First-principles data

Task: estimate the an NMR calculation (GIPAW in PBEsol, calibrated on measured shifts) result for MgGeP<sub>2</sub> in No. 122 (element: Mg).
Answer: mean shift of ²⁵Mg 74.5 ppm